{"formula": "Ru(chd)(CO)3-dosed a-Al2O3, 7.2 OH/nm², i.e. Ru(chd)(CO)3 → Ru(chd)(CO)2* + CO", "case": "reaction Ru(chd)(CO)2* + H2 → Ru(chd)(CO)(H2)* + CO, 1.11 nm² surface unit cell, gas-phase pressure of 10 Pa", "xc": "transition-state theory on HSE06-D3(BJ)//r2SCAN+rVV10", "remark": "not checked against measurements; one patch of a glass that a learned potential made; the ligand could probably leave far faster unaided; the slab has a lower form", "log10 of the rate constant from the adsorbed state in s⁻¹ at 250 °C": -4.2}